DFT results

r2SCAN with HSE06 band edges run on Sr2CuO2Br (R-3m), substitutional Mg impurity at the Cu site finished: number of unpaired electrons (q = +1) = 0.00, number of unpaired electrons (q = 0) = 1, number of unpaired electrons (q = -1) = 0.00
r²SCAN run on monoclinic HfO2, substitutional Ti impurity at the Hf site neighboring the Hf vacancy (remark: the host may rearrange around Ti_Hf–v_Hf(-2); Ti_Hf–v_Hf can rearrange into a lower defect) finished: metastable E(−2/−3) - E_VBM = 1.34 eV
r2SCAN with HSE06 band edges run on CuAu-ordered Ga2AsP (P-4m2), Ga vacancy, in the growth that favours it most finished: formation energy at the VBM for charge state +1 = 2.35 eV, formation energy at the VBM for charge state 0 = 3.34 eV, formation energy at the VBM for charge state -2 = 4.26 eV, formation energy at the VBM for charge state -3 = 5.41 eV
r²SCAN run on Zr9S2 (I4_1/amd), (110) facet, top layer 2 Zr, then 2 Zr finished: mean of the two principal surface stresses (tension positive) = 1.2 N/m
r²SCAN run on geikielite (MgTiO3), neutral O vacancy, O-rich finished: unrelaxed E_form = 6.57 eV, change in total magnetization = 0.0 Bohr magnetons
r2SCAN with HSE06 band edges run on BeSiAsP (I2_12_12_1), substitutional Cr impurity at the Be site, in the growth that favours it most finished: defect formation energy E^f for a mid-gap Fermi level = 1.48 eV
r²SCAN run on K2NaTlO3 (P2_1/c), (001) facet, top layer O, then 2 K finished: position of filled surface states above the valence band edge = 0.37 eV, mean of the two principal surface stresses (tension positive) = -0.5 N/m
r2SCAN+rVV10 with HSE06 band edges run on Cu2CdSnTe4 (I-42m), Mg on Cu's site, in the growth that favours it most finished: formation energy at the VBM for charge state +1 = 0.12 eV, formation energy at the VBM for charge state 0 = 0.81 eV
r2SCAN with HSE06 band edges run on Ta2Ni3S8 (Pbam), substitutional W impurity at the Ta site (remark: further charges may be stable) finished: number of unpaired electrons (q = +1) = 0.00, number of unpaired electrons (q = 0) = 1
r²SCAN run on Rh5B4 (P63/mmc), (10-10) surface, ending in Rh (out of Rh3B4) over 2 B (out of Rh3B4), half a plane of Rh, Rh3B2 (out of Rh3B4), Rh2B4 (out of Rh3B4) and 4 Rh finished: surface relaxation Δz of the outer Rh atoms (relative to the slab center, outward positive) = -0.15 Å
r²SCAN run on ZrFexCo1−xSi (x = 0.25) (Pnma), configurationally random alloy finished: energy of mixing = 19.4 meV atom⁻¹, interaction parameter Ω = 0.310 eV per shared site, net spin magnetic moment per atom = 0.25 μB per atom, density = 6.60 g/cm³, relative excess volume V^E/V_Vegard = -0.5 %
r2SCAN+rVV10 run on Sr2CaI6 (C2/m) finished: energy above the convex hull = 14 meV atom⁻¹, cohesive energy E_c = 3.55 eV per atom, density = 4.12 g/cm³, E_form (SOC) = -1.880 eV per atom
r2SCAN+rVV10 with HSE06 band edges run on Ag2HgGeTe2S2 (C2), Hg vacancy finished: E(0/−2) - E_VBM = 0.57 eV, E_CBM - E(0/−2) = 0.29 eV
r²SCAN run on Gd2SiO5 (C2/c), (20-1) facet, top layer O, then O finished: surface formation energy = 1.0 J m⁻²
r2SCAN+rVV10 with HSE06 band edges run on Al4(P2S6)3 (C2), H interstitial finished: ZPL for capture of a valence-band hole (initial charge state -1) = 1.63 eV, E_rel (h⁺ capture at q = -1) = 0.91 eV, vertical emission energy for radiative hole capture by the -1 state = 0.72 eV, luminescence band width at 300 K for capture of a hole by the defect with charge -1 = 0.60 eV
r2SCAN with HSE06 band edges run on La2SiO5 (P21/c), N on O's site, site 4e at 0.29 0.07 0.37 finished: number of unpaired electrons (q = +3) = 0.00, number of unpaired electrons (q = +1) = 0.00, number of unpaired electrons (q = 0) = 1, number of unpaired electrons (q = -1) = 0.00